Calculated properties

formula, space group, case, functional, remark, result
Sr2AuCu, No. 11, "Hf_Sr (next to 3 Au and 4 Cu), 1-in-16 replacement", WC, -, electronic DOS in a window of about ±0.4 eV centered on the Fermi energy 0.565 states/eV per atom
AgAl6, No. 166, "Li_Ag, 1-in-4 replacement", HSE06, -, electronic DOS in a window of about ±0.4 eV centered on the Fermi energy 0.299 states/eV per atom
Ba2Pt3AgSn4, No. 115, "Cd_Sn (site 1 of 3), 1-in-16 replacement", HISS, -, electronic DOS in a window of about ±0.4 eV centered on the Fermi energy 0.406 states/eV per atom
Sr2RhGa, No. 160, "Li_Ga, 1-in-7 replacement", PBEsol, -, electronic DOS in a window of about ±0.4 eV centered on the Fermi energy 0.704 states/eV per atom
CaMgNi2In4, No. 38, -, r2SCAN, -, electronic DOS in a window of about ±0.4 eV centered on the Fermi energy 0.411 states/eV per atom
YGa3Al2, No. 164, "neutral V_Y, calculated in a cell of 36 atoms", r²SCAN-L, doubtful, electronic DOS in a window of about ±0.4 eV centered on the Fermi energy 0.392 states/eV per atom
Sc6Sn2O, P-3m1, "neutral Sn-on-Sc antisite, 27-atom cell", HISS, -, electronic DOS in a window of about ±0.4 eV centered on the Fermi energy 0.689 states/eV per atom
Ti3Pd5, No. 123, "Mn_Ti (next to 9 Pd and 5 Ti), 1-in-12 replacement", r2SCAN, -, electronic DOS in a window of about ±0.4 eV centered on the Fermi energy 0.640 states/eV per atom; electron spin polarization in an energy window around EF -1.67 %; total spin magnetic moment of the cell 4.586 μ_B; maximum spin magnetic moment on a single atom 4.218 μ_B
ZrTiZnGa, No. 119, "Li_Ga, 12.5% Li-doped", PBEsol, -, electronic DOS in a window of about ±0.4 eV centered on the Fermi energy 0.789 states/eV per atom
eta-Ti4Cu2O, -, "Nb_Cu, 1-in-8 replacement", r2SCAN, -, electronic DOS in a window of about ±0.4 eV centered on the Fermi energy 0.654 states/eV per atom; electron spin polarization in an energy window around EF -7.66 %; total spin magnetic moment of the cell 6.795 μ_B; maximum spin magnetic moment on a single atom 0.494 μ_B
Pt2Al3, No. 164, "neutral V_Pt, calculated in a cell of 45 atoms", SCAN, -, electronic DOS in a window of about ±0.4 eV centered on the Fermi energy 0.200 states/eV per atom
Sr4Mg2In6Al7Cd, No. 5, pair in the close arrangement, r²SCAN+rVV10, -, electronic DOS in a window of about ±0.4 eV centered on the Fermi energy 0.256 states/eV per atom
TiWCoPt, No. 47, -, LDA, -, electronic DOS in a window of about ±0.4 eV centered on the Fermi energy 0.914 states/eV per atom
Ru5Co7, No. 156, "Ni_Ru (site 4 of 5), 20% Ni-doped", BEEF-vdW, -, electronic DOS in a window of about ±0.4 eV centered on the Fermi energy 1.174 states/eV per atom; electron spin polarization in an energy window around EF -21.52 %; total spin magnetic moment of the cell 9.616 μ_B; maximum spin magnetic moment on a single atom 1.654 μ_B
MoP, P-6m2, "Ru substituting for Mo, 1 in 27", r²SCAN+SOC, -, electronic DOS in a window of about ±0.4 eV centered on the Fermi energy 0.380 states/eV per atom
HfWTi2O8, C2, "neutral Hf interstitial, 36-atom cell", PBEsol, -, electronic DOS in a window of about ±0.4 eV centered on the Fermi energy 0.404 states/eV per atom; electron spin polarization in an energy window around EF 24.30 %; total spin magnetic moment of the cell 2.76 μ_B; maximum spin magnetic moment on a single atom 0.474 μ_B
Pt7Sn, No. 225, "neutral Pt_Sn, calculated in a cell of 32 atoms", r²SCAN+SOC, -, electronic DOS in a window of about ±0.4 eV centered on the Fermi energy 1.040 states/eV per atom
Zr3Ti3GaSb2, No. 189, "Bi_Sb, 1-in-6 replacement", HSE06, -, electronic DOS in a window of about ±0.4 eV centered on the Fermi energy 0.280 states/eV per atom
Sc10In3Sb3, No. 189, -, HISS, -, electronic DOS in a window of about ±0.4 eV centered on the Fermi energy 0.469 states/eV per atom
FeB4, Pnnm, -, HSE06, -, electronic DOS in a window of about ±0.4 eV centered on the Fermi energy 0.206 states/eV per atom
Hf2TiV2Se10, P-3m1, -, r²SCAN+D3(BJ), -, electronic DOS in a window of about ±0.4 eV centered on the Fermi energy 0.383 states/eV per atom; electron spin polarization in an energy window around EF 60.83 %; maximum spin magnetic moment on a single atom 1.513 μ_B
Sc4FeTe, No. 15, -, r²SCAN+rVV10, -, electronic DOS in a window of about ±0.4 eV centered on the Fermi energy 0.769 states/eV per atom
MnWIr6, P-6m2, -, HSE06, not the ground state, electronic DOS in a window of about ±0.4 eV centered on the Fermi energy 0.495 states/eV per atom; electron spin polarization in an energy window around EF 28.31 %; GH 187.3 GPa; Hill Young's modulus EH 475.0 GPa; highest Γ-point phonon frequency of the simulation cell 245.7 cm⁻¹; maximum spin magnetic moment on a single atom 4.030 μ_B
ZrIrGa2, Cmcm, -, TM, -, electronic DOS in a window of about ±0.4 eV centered on the Fermi energy 0.470 states/eV per atom
Pt2Pd4GeSi2, No. 1, "neutral Pd_Pt (3-fold site), calculated in a cell of 27 atoms", r²SCAN-L, -, electronic DOS in a window of about ±0.4 eV centered on the Fermi energy 0.226 states/eV per atom
Ca2Zn3GaGe4, No. 21, "Hg_Zn (4-fold site), 1-in-9 replacement", HISS, -, electronic DOS in a window of about ±0.4 eV centered on the Fermi energy 0.159 states/eV per atom
LaZnAl, C2/m, "neutral C interstitial, 24-atom cell", PBEsol, -, electronic DOS in a window of about ±0.4 eV centered on the Fermi energy 0.561 states/eV per atom
211 MAX phase Nb2AlC, -, "Pb_Al, 1-in-8 replacement", HSE03+SOC, -, electronic DOS in a window of about ±0.4 eV centered on the Fermi energy 0.324 states/eV per atom
CoNiCuAl, F-43m, "Ga substituting for Al, 1 in 8", PBEsol, -, electronic DOS in a window of about ±0.4 eV centered on the Fermi energy 0.942 states/eV per atom
Ba2Mg3Si4, No. 2, "Zr_Ba (14-fold site), 1-in-8 replacement", HSEsol, -, electronic DOS in a window of about ±0.4 eV centered on the Fermi energy 0.274 states/eV per atom
BaInAuGe2, No. 107, "neutral V_Ge, calculated in a cell of 25 atoms", HSEsol, -, electronic DOS in a window of about ±0.4 eV centered on the Fermi energy 0.356 states/eV per atom
Ti6CoGa2, No. 189, "neutral H_i, calculated in a cell of 27 atoms", vdW-DF3-opt1, -, electronic DOS in a window of about ±0.4 eV centered on the Fermi energy 1.144 states/eV per atom